iridium monosilicide (IrSi) (Pnma), random substitution of iridium by silicon, concentration 6% on the iridium sublattice, 3.0 per 100 sites overall | GGA-PBEsol (remark: a cell changed shape, which a film might not allow) | d_min(Ir–Ir) 2.74 Å | d_min(Ir–Si) 2.27 Å | d_min(Si–Si) 2.43 Å